Computed values

- Zn2HgTe3 (space group Cc): DFT-HSE06 birefringence at 248 nm from the HSE06 band structure 0.243, HSE06 refractive index at 248 nm 3.12
- Ag2CdSiTe3S (space group Cm): DFT-HSE06 birefringence at 248 nm from the HSE06 band structure 0.374, HSE06 refractive index at 248 nm 2.70
- In2AgAsS2 (space group I-4m2): DFT-HSE06 birefringence at 248 nm from the HSE06 band structure 0.205, HSE06 refractive index at 248 nm 2.85